DFT results

rhombohedral Ta3Nb3Ir2 in R32 by DFT-r2SCAN -> compression modulus 247 GPa
Mg2InBi in P4/mmm by r2SCAN+rVV10 -> density of states at the Fermi energy including spin-orbit interaction 0.32 per eV per atom
monoclinic C5H3BrO2 in P2_1/c by DFT-HSE06 -> computed direct band gap 3.59 eV, computed energy gap including spin-orbit interaction 3.42 eV
orthorhombic NaAuUS3 in Cmcm by DFT-r2SCAN -> ΔH_f -1.29 eV atom⁻¹
rhombohedral AlGeS in R-3m by r2SCAN+rVV10 -> 11 component of the elastic stiffness tensor in Voigt notation 126 GPa, 12 component of the elastic stiffness tensor in Voigt notation 36.7 GPa, 13 component of the elastic stiffness tensor in Voigt notation 15.7 GPa, 33 component of the elastic stiffness tensor in Voigt notation 44.1 GPa, 44 component of the elastic stiffness tensor in Voigt notation 14.6 GPa, 14 component of the elastic stiffness tensor in Voigt notation -2.0 GPa
tetragonal RbK2Zn2F7 in I4/mmm by DFT-r2SCAN -> average volume per atom 14.7 A^3/atom
Y7PtBr12 in R-3 by r2SCAN+rVV10 shifted to the HSE06 gap -> computed excess of the optical onset over the energy gap 0.28 eV, direct absorption onset at α = 10 μm⁻¹ 1.28 eV, direct absorption coefficient at 589 nm 20 per μm, theoretical maximum power conversion efficiency of a 0.5 μm thick solar cell from direct absorption 12.7 %
orthorhombic LaRh2Al10 in Cmcm by DFT-r2SCAN -> DOS at the Fermi level 0.29 per eV per atom